DFT results

AsOFCl2 (space group P21/c) (at 2 GPa) was studied in r2SCAN+D3(BJ), where its atomic volume equals 19.6 A^3/atom.